Q: What does r2SCAN+U give for Ac3Cu2CmO8 in P4mm?
A: The formation energy is -2.84 eV/atom.

Q: What does r2SCAN+rVV10 give for Au3RbS2 in P-3m1?
A: The formation energy is -0.47 eV/atom.

Task: estimate the r2SCAN result for BiIn2Y5 in I4/mcm.
Answer: formation energy -0.64 eV/atom

Q: What does r2SCAN give for Fe2Ti3 in P4/mmm?
A: The formation energy is -0.16 eV/atom.

Q: What does r2SCAN+rVV10 give for CsRbS2SeSi in C2/m?
A: The formation energy is -1.28 eV/atom.

Q: What does r2SCAN give for Al4HfSc in F-43m?
A: The formation energy is -0.52 eV/atom.

Q: What does r2SCAN give for Fe9LaTi2 in R-3m?
A: The formation energy is -0.04 eV/atom.

Task: estimate the r2SCAN+rVV10 result for AsBaCsSe4 in P2_1/m.
Answer: formation energy -1.17 eV/atom

Q: What does r2SCAN give for KBa2NpO5 in Immm?
A: The formation energy is -2.93 eV/atom.

Q: What does r2SCAN give for Pd5ScSi in P4/mmm?
A: The formation energy is -0.84 eV/atom.

Q: What does r2SCAN+U give for Ba2CrTiO6 in I4/mmm?
A: The formation energy is -2.97 eV/atom.

Q: What does r2SCAN+rVV10 give for CaGaOSr2 in P4/mmm?
A: The formation energy is -1.45 eV/atom.